DFT results

HSE06 gives B on Si's site next to Ga on Si's site in diamond cubic Si (Fd-3m) (in its lowest form at each charge) (remark: the spin is unsure; it may have changed its form) a charge transition level ε(0/-1) relative to the VBM at -2% biaxial strain in the (001) plane, most favorable defect orientation of 0.063 eV.